Calculated properties

HSE06 + spin-orbit coupling predicts that CB electrons in BaI₂O₆ in C2/c, No. 15 has a S at carrier concentration 1e+18 cm⁻³ and T = 900 K of -721 uV/K, a S at carrier concentration 1e+19 cm⁻³ and T = 900 K of -522 uV/K, a S at carrier concentration 1e+20 cm⁻³ and T = 900 K of -324 uV/K and a S at carrier concentration 1e+21 cm⁻³ and T = 900 K of -129 uV/K.